First-principles data

Q: What does HSE give for EuPbTi2O6 in I-42m (on the lattice of BaEuTi2O6)?
A: The maximum spin magnetic moment on a single atom is 6.710 μB.

Task: estimate the PBE+U result for tetragonal Co2MgK3F9 in P4/mmm.
Answer: maximum spin magnetic moment on a single atom 2.800 μB

Q: What does r²SCAN give for tetragonal Fe2BaF8 in I422?
A: The maximum spin magnetic moment on a single atom is 4.260 μB.

Q: What does PBE+U give for NaCoTaO4 in P4322?
A: The maximum spin magnetic moment on a single atom is 2.720 μB.

Task: estimate the GGA-PBEsol result for a sheet of CrOBr.
Answer: maximum spin magnetic moment on a single atom 2.394 μB

Q: What does PW91 give for trigonal Nb4Cr2C3 in P-3m1 (constrained to the Ta2Nb4C3 lattice)?
A: The maximum spin magnetic moment on a single atom is 0.000 μB.

Task: estimate the r²SCAN+rVV10 result for cubic GaEu3O in Pm-3m (+3% axial strain in the [111] direction).
Answer: maximum spin magnetic moment on a single atom 6.537 μB

Task: estimate the GGA-PBE result for rhombohedral FeBi2AlO6 in R3.
Answer: maximum spin magnetic moment on a single atom 4.149 μB

Q: What does GGA-PBE give for GdScO3 in Pnma (+3% biaxial strain in the (001) plane)?
A: The maximum spin magnetic moment on a single atom is 6.778 μB, the E(ε) − E(0) is 18.40 meV per atom and the avg. in-plane stress (+ = tension) is 7.670 GPa.

Q: What does HSE give for TiAlO3 in R3c?
A: The maximum spin magnetic moment on a single atom is 0.694 μB.

Q: What does PBE+U give for K2Ni2Ta4O13 in C2/m?
A: The maximum spin magnetic moment on a single atom is 1.800 μB.

Task: estimate the PBE+U result for Li3Ni3SiO8 in P2/m.
Answer: maximum spin magnetic moment on a single atom 1.210 μB